Computed values

La6Ru2Au (C2/m, No. 12) by r²SCAN => mean Bader charge (La) 0.85 e, mean Bader charge (Ru) -1.63 e, mean Bader charge (Au) -1.86 e
BaAl2Si2 (I4/mmm, No. 139) by r²SCAN => mean Bader charge (Ba) 1.24 e, mean Bader charge (Al) 0.99 e, mean Bader charge (Si) -1.61 e
LaAuSi3 (I4mm, No. 107) by r²SCAN => mean Bader charge (La) 1.59 e, mean Bader charge (Au) -1.34 e, mean Bader charge (Si) -0.08 e
Fe4Pt5Au (P4/mmm, No. 123) by r²SCAN => mean Bader charge (Fe) 0.81 e, mean Bader charge (Pt) -0.65 e, mean Bader charge (Au) -0.01 e
Mg4Ga3 (P6_3/m, No. 176) by r²SCAN => mean Bader charge (Mg) 1.33 e, mean Bader charge (Ga) -1.78 e
K2SnS6O21 (P-3, No. 147) by r²SCAN => mean Bader charge (K) 0.93 e, mean Bader charge (Sn) 2.73 e, mean Bader charge (S) 3.97 e, mean Bader charge (O) -1.35 e
Tl2Ca3I8 (C2/m, No. 12) by r²SCAN+rVV10 => mean Bader charge (Tl) 0.64 e, mean Bader charge (Ca) 1.52 e, mean Bader charge (I) -0.73 e
Fe5Si (P-3m1) by r²SCAN => mean Bader charge (Fe) 0.06 e, mean Bader charge (Si) -0.29 e
Ba3SrMg2 (P4/mmm) by r²SCAN => mean Bader charge (Ba) 0.81 e, mean Bader charge (Sr) -0.22 e, mean Bader charge (Mg) -1.10 e
BaV8O16 (P-1, No. 2) by r²SCAN+U => mean Bader charge (Ba) 1.72 e, mean Bader charge (V) 2.16 e, mean Bader charge (O) -1.19 e
C12H16ClCuN4O5 (P-1, No. 2) by r²SCAN+rVV10 => mean Bader charge (N) -0.85 e, mean Bader charge (H) 0.07 e, mean Bader charge (Cu) 0.83 e, mean Bader charge (C) 0.29 e, mean Bader charge (O) -1.08 e, mean Bader charge (Cl) 3.30 e
NaCuF3 (P2_1/c, No. 14) by r²SCAN+U => mean Bader charge (Na) 0.91 e, mean Bader charge (Cu) 1.43 e, mean Bader charge (F) -0.78 e
Y2CoAu (P4/mmm, No. 123) by r²SCAN => mean Bader charge (Y) 1.56 e, mean Bader charge (Co) -1.48 e, mean Bader charge (Au) -1.65 e
BeCrCm3S7 (P6_3, No. 173) by r²SCAN => mean Bader charge (Be) 1.68 e, mean Bader charge (Cr) 1.36 e, mean Bader charge (Cm) 1.88 e, mean Bader charge (S) -1.24 e
KHg(CN)2I (Cmcm, No. 63) by r²SCAN+rVV10 => mean Bader charge (K) 0.89 e, mean Bader charge (Hg) 0.74 e, mean Bader charge (C) 0.86 e, mean Bader charge (N) -1.38 e, mean Bader charge (I) -0.58 e
YZr8 (I4/mmm, No. 139) by r²SCAN => mean Bader charge (Y) 1.00 e, mean Bader charge (Zr) -0.12 e
Ba4SrAg5 (P4/mmm, No. 123) by r²SCAN => mean Bader charge (Ba) 1.13 e, mean Bader charge (Sr) 1.30 e, mean Bader charge (Ag) -1.16 e
Na2CeCu2Se4 (C2/m, No. 12) by r²SCAN => mean Bader charge (Na) 0.87 e, mean Bader charge (Ce) 1.79 e, mean Bader charge (Cu) 0.35 e, mean Bader charge (Se) -1.06 e
C18H20Ag2N8 (P-1, No. 2) by r²SCAN+rVV10 => mean Bader charge (Ag) 0.45 e, mean Bader charge (C) 0.40 e, mean Bader charge (N) -1.39 e, mean Bader charge (H) 0.15 e
Ra2ThS6 (P4_2/nmc, No. 137) by r²SCAN+rVV10 => mean Bader charge (Ra) 1.55 e, mean Bader charge (Th) 2.33 e, mean Bader charge (S) -0.91 e
Cs2Pb3F8 (C2/m, No. 12) by r²SCAN => mean Bader charge (Cs) 0.92 e, mean Bader charge (Pb) 1.58 e, mean Bader charge (F) -0.82 e
Cs4GeSe4 (P42/nmc) by r²SCAN+rVV10 => mean Bader charge (Cs) 0.78 e, mean Bader charge (Ge) 1.01 e, mean Bader charge (Se) -1.04 e
CaTa4O8 (Cm, No. 8) by r²SCAN => mean Bader charge (Ca) 1.60 e, mean Bader charge (Ta) 2.22 e, mean Bader charge (O) -1.31 e
Cs2Mg(H2P2O7)2·2H2O (P-1, No. 2) by r²SCAN => mean Bader charge (Cs) 0.92 e, mean Bader charge (Mg) 1.79 e, mean Bader charge (H) 0.66 e, mean Bader charge (P) 3.87 e, mean Bader charge (O) -1.52 e